Simulation summary

Calculations on Cs2RbAlF6 [No. 225] with r²SCAN (remark: without LO-TO splitting) yield a highest optical phonon frequency at Γ of 562 cm⁻¹.
Calculations on Pb7Sn3 [No. 12] with AM05 yield a density of electronic states g(E) within roughly 0.2 eV on either side of the Fermi level of 0.495 states/eV per atom.
Calculations on ZrNi2Sn [No. 225] with PBEsol yield a ρ(300 K) of 58 uOhm cm.
With revTPSS, we obtain for ordered CoGa0.5Al0.5 [No. 123] a density of electronic states g(E) within roughly 0.2 eV on either side of the Fermi level of 0.542 states/eV per atom and a mean magnitude of the group velocity on the Fermi surface of 2.403 10⁵ m/s.
Calculations on Ag2PbO2 [C2/c] with RS-DDH+SOC yield a calculated band gap of 2.0 eV.
With GAM, we obtain for YNi4In [F-43m] an atomic volume of 15 Å3/atom.
Calculations on Lu3ScSe3O4 [No. 38] (on the lattice of Lu3ScS3O4) with r²SCAN (remark: doubtful) yield a mean long-wavelength refractive index of 3.445.
Calculations on BeHgS2 [No. 122] with TPSS yield an atomic volume of 20 Å3/atom.
With r²SCAN, we obtain for Al7N2P4As [No. 160] a density of 2.778 g/cm^3, an average nearest-neighbour interatomic distance of 2.174 Å, a unit-cell edge length a of 3.677 Å and a mean first-shell distance ⟨R⟩ for the Al site of 2.252 Å.
Calculations on YCo2Si2 [No. 139] with PBEsol yield a density of electronic states g(E) within roughly 0.2 eV on either side of the Fermi level of 0.560 states/eV per atom.
Calculations on BaPd2 [P6/mmm] with r²SCAN yield an E_f of -0.5 eV per atom.
Calculations on Zr2V3Al [No. 166] with PBEsol+DMFT yield a maximum long-time d-shell magnetic moment in the paramagnetic phase of 0.510 Bohr magnetons, a largest instantaneous d-shell magnetic moment of 1.984 Bohr magnetons and a ratio of the quasiparticle effective mass to the band mass of 1.311.